First-principles data

Calculations on the (112) surface plane of infinite-layer FeSrO2 (space group P4/mmm) with r²SCAN yield an E_surf of 0.89 J m-2.

With r2SCAN+rVV10, we obtain for the (100) surface of La2Al2Ge3 (space group C2/m) an E_surf of 1.09 J m-2.

Calculations on half-Heusler NiScSb with r²SCAN yield a formation energy of -0.99 eV per atom.

Calculations on HgTeSe2 (space group C2/m) with rev-vdW-DF2 yield a total magnetic moment per atom of 0.00 μB per atom.

With rev-vdW-DF2, we obtain for ZrInAl (space group I41/amd) a D_calc of 6.49 g/cm^3, an energy above the convex hull of competing phases of 19 meV per atom and a D(E_F) of 0.29 per eV per atom.

With r²SCAN, we obtain for NbBa3As3O (space group Pnma) an atomic volume of 32.2 A^3/atom.

Calculations on IrZr3 (space group I-42m) with r²SCAN yield a formation energy of -0.57 eV per atom.

Calculations on MoLi3O4 (space group I-42m) with r²SCAN yield an atomic volume of 9.0 A^3/atom.

Calculations on Hf7TiO16 (space group P-1) with r²SCAN yield a cutoff MFP giving half of the total lattice thermal conductivity at room temperature by the BTE with the r2SCAN meta-GGA of 43.3 nm and a proportion of heat-carrying phonon scattering due to four-phonon interactions in an r2SCAN BTE calculation at room temperature of 5.2 %.

With r²SCAN, we obtain for Cu2GaAlTe4 (space group I-4) a formation energy of -0.38 eV per atom.

With HSE, we obtain for SnAg2SrSe4 (space group I222) a highest zone-centre vibrational wavenumber from HSE06, excluding the LO shift of 241 1/cm, a HSE06-calculated scattering efficiency S of the strongest Raman band above 50 cm⁻¹ of 5086.7 10⁻⁹ per cm and steradian, a sum of HSE06 scattering efficiencies of all Raman peaks above 50 cm⁻¹ excluding longitudinal optical phonons of 10234.8 10⁻⁹ per cm and steradian, a fraction of the total integrated Raman intensity in the strongest peak (HSE06) of 50 % and an ω of the strongest Raman mode in HSE06 of 195 1/cm.

With r²SCAN, we obtain for ScCoB4 (space group Pbam) a total magnetic moment per atom of 0.00 μB per atom.

Calculations on Rh7Sr2P6 (space group P-42_1m) with r2SCAN+rVV10 yield a total magnetic moment per atom of 0.00 μB per atom.

Calculations on mercury thioindate (HgIn2S4) (space group Fd-3m) with HSE06 with spin-orbit coupling where it matters, over all directions yield an average electron effective mass of 0.11 m_e.

With r²SCAN, we obtain for HgMgSe2 (space group Pmn2_1) a computed Kane energy at the minimum direct band gap of 2.64 eV.

With DD-RSH-CAM with spin-orbit coupling, we obtain for Ge2TeS2 (space group Cc) a computed E_g of 2.23 eV.

Calculations on the (230) surface plane of In9Ag4Y11 (space group Cmmm) with r²SCAN yield an E_surf of 1.04 J m-2.

Calculations on the (100) surface of LiZnPO4 (space group Pna21) with r²SCAN yield an ionization potential (IP) of 6.78 eV.

With DD-r2SCANH with spin-orbit coupling, we obtain for AgTeO3 (space group P2_1/m) an offset of the lowest direct gap above the band gap computed with DD-r²SCANH of 0.19 eV.

Calculations on the (111) surface plane of Sr3Na (space group Pm-3m) with r²SCAN yield an E_surf of 0.31 J m-2.

Calculations on ZrBiO4 (space group P-1) with r2SCAN+rVV10 with the gap of HSE06, with independent particles yield an extinction coefficient k of the film at 633 nm of 0.00 and a refractive index n of the film at 633 nm of 2.44.

With HSE, we obtain for PbSb2O6-type calcium metaantimonate a highest zone-centre vibrational wavenumber from HSE06, excluding the LO shift of 682 1/cm, a HSE06-calculated scattering efficiency S of the strongest Raman band above 50 cm⁻¹ of 217.7 10⁻⁹ per cm and steradian, a sum of HSE06 scattering efficiencies of all Raman peaks above 50 cm⁻¹ excluding longitudinal optical phonons of 265.1 10⁻⁹ per cm and steradian, a fraction of the total integrated Raman intensity in the strongest peak (HSE06) of 82 % and an ω of the strongest Raman mode in HSE06 of 678 1/cm.

With strained cells' levels (r2SCAN, without spin-orbit coupling), we obtain for chalcopyrite magnesium germanium diarsenide a deformation potential constant E_1 for electrons of 3.1 eV.

Calculations on Ag3Y2 (space group I4/mmm) with r²SCAN yield a shear modulus of elasticity of 27 GPa and a tensile modulus of 73 GPa.